With band alignment in G0W0 (on r2SCAN's bands), we obtain for the (001) facet of LaI₄ (space group P1̄, no. 2) an ionisation energy by G0W0 of 7.62 eV and an electron affinity by G0W0 of 4.76 eV.